{"compound": "KN₄Sr", "space_group": "C2/m", "method": "r2SCAN+rVV10", "plasma frequency along a [eV]": 1.74, "plasma frequency along b [eV]": 1.53, "plasma frequency along c [eV]": 1.05, "highest plasma frequency of any direction [eV]": 1.85}
{"compound": "Ag₄O₁₇W₅", "space_group": "P-1", "method": "HSE", "calculated band gap [eV]": 3.63}
{"compound": "CuO₂Tb", "space_group": "R-3m", "method": "HSE", "remark": "4f levels left out", "calculated least direct gap [eV]": 3.96, "calculated band gap with spin-orbit coupling [eV]": 3.84}
{"compound": "Ba₂LaO₆Ta", "space_group": "C2/m", "method": "r²SCAN", "volume [Å³/atom]": 16.2}
{"compound": "BaO₃Zn₂", "space_group": "Pna2₁", "method": "r²SCAN", "calculated least direct gap [eV]": 2.42}
{"compound": "WC-type MoN", "space_group": "P-6m2", "system": "(0001) surface", "method": "r²SCAN", "surface energy [J/m2]": 1.59}
{"compound": "(120) Al₂Bi₆Ca₅ surface", "space_group": "Pbam", "method": "r2SCAN+rVV10", "work function [eV]": 3.76}
{"compound": "NaCl-type lutetium nitride", "system": "temperature: 300", "method": "PET-MAD, anharmonic (SCPH), on a structure that the potential relaxed and DFT didn't", "anharmonicity σ, without zero-point motion, at 300 K by SCPH in a learned potential": 0.14}